Calculated properties

BiNbZr in I4/mmm; r2SCAN; smallest niobium–niobium separation d_min: 3.00 Å; nearest-neighbour Zr–Bi distance: 3.00 Å
SrSi in Immm; r2SCAN; smallest silicon–silicon separation d_min: 2.39 Å; nearest-neighbour Sr–Si distance: 3.22 Å
Sc2Co5GaSi2 in P4/mbm; r2SCAN; nearest-neighbour Co–Si distance: 2.23 Å; nearest-neighbour Co–Ga distance: 2.55 Å; nearest-neighbour Sc–Si distance: 2.62 Å
CdAg4Cl8 in R-3; r²SCAN+rVV10; nearest-neighbour Ag–Cl distance: 2.53 Å; nearest-neighbour Cd–Cl distance: 2.64 Å
RbNaAu2Se2 in Amm2; r²SCAN+rVV10; nearest-neighbour Au–Se distance: 2.43 Å; nearest-neighbour Na–Au distance: 3.03 Å; nearest-neighbour Rb–Se distance: 3.30 Å
Al4Y3LaO12 in R32; r2SCAN; nearest-neighbour Al–O distance: 1.89 Å; nearest-neighbour Y–O distance: 2.26 Å; nearest-neighbour La–O distance: 2.39 Å
SnMgSr2 in Fm-3m; r2SCAN; nearest-neighbour Sr–Mg distance: 3.52 Å; nearest-neighbour Sr–Sn distance: 3.52 Å
molybdenum tris(metaphosphate) (MoP3O9) in Cc; r²SCAN+U; nearest-neighbour P–O distance: 1.48 Å; nearest-neighbour Mo–O distance: 2.08 Å
Ni5Y in P6/mmm; r2SCAN; smallest nickel–nickel separation d_min: 2.40 Å; nearest-neighbour Y–Ni distance: 2.80 Å
V2RuRh in Amm2; r2SCAN; nearest-neighbour V–Rh distance: 2.52 Å; nearest-neighbour V–Ru distance: 2.52 Å; smallest vanadium–vanadium separation d_min: 2.55 Å
SrCaAu2Ga2 in P-3m1; r2SCAN; nearest-neighbour Au–Ga distance: 2.63 Å; nearest-neighbour Ca–Ga distance: 3.13 Å; nearest-neighbour Sr–Au distance: 3.41 Å
Ti4O in Pmmm; r2SCAN; nearest-neighbour Ti–O distance: 2.04 Å; smallest titanium–titanium separation d_min: 2.55 Å
C24H28F10N2O6 in P-1; r²SCAN+rVV10; nearest-neighbour H–N distance: 1.01 Å; nearest-neighbour C–H distance: 1.09 Å; nearest-neighbour C–F distance: 1.34 Å; nearest-neighbour C–N distance: 1.37 Å; nearest-neighbour C–O distance: 1.41 Å
TiZr3 in Cmcm; r2SCAN; smallest titanium–titanium separation d_min: 3.09 Å; nearest-neighbour Zr–Ti distance: 3.10 Å; smallest zirconium–zirconium separation d_min: 3.12 Å
Bi3O10As2 in P-1; r2SCAN; nearest-neighbour As–O distance: 1.68 Å; nearest-neighbour Bi–O distance: 2.15 Å
HoNaS2 in R-3m; r2SCAN; nearest-neighbour Ho–S distance: 2.73 Å; nearest-neighbour Na–S distance: 2.91 Å
VCaF5 in P21/c; r²SCAN+U; nearest-neighbour V–F distance: 1.87 Å; nearest-neighbour Ca–F distance: 2.22 Å
In3MnY3Ge2 in P-62m; r2SCAN; nearest-neighbour Mn–In distance: 2.79 Å; nearest-neighbour In–Ge distance: 2.85 Å; nearest-neighbour Y–Mn distance: 3.04 Å
Pb3SrBr8 in R-3m; r²SCAN+rVV10; nearest-neighbour Pb–Br distance: 3.04 Å; nearest-neighbour Sr–Br distance: 3.05 Å
AgAu6 in R-3; r2SCAN; smallest gold–gold separation d_min: 2.81 Å; smallest silver–silver separation d_min: 2.82 Å
GaLa4TeS2 in P2/m; r²SCAN+rVV10; nearest-neighbour La–S distance: 2.94 Å; nearest-neighbour La–Ga distance: 3.08 Å; nearest-neighbour La–Te distance: 3.17 Å
Zn2Ag3Ba in Cmcm; r2SCAN; nearest-neighbour Ag–Zn distance: 2.65 Å; nearest-neighbour Ba–Ag distance: 3.44 Å
HfCu2KBr8 in P-1; r²SCAN+rVV10; nearest-neighbour Cu–Br distance: 2.35 Å; nearest-neighbour Hf–Br distance: 2.56 Å; nearest-neighbour K–Br distance: 3.20 Å
NaBaAlS3 in Pnma; r2SCAN; nearest-neighbour Al–S distance: 2.20 Å; nearest-neighbour Na–S distance: 2.75 Å; nearest-neighbour Ba–S distance: 3.18 Å